Calculated properties

1. Ti2AlC in P63/mmc, Ga on Ti's site: optB86b-vdW on r2SCAN geometries (remark: not checked against measurements) solution energy (against bulk Ga and bulk Ti) 2.95 eV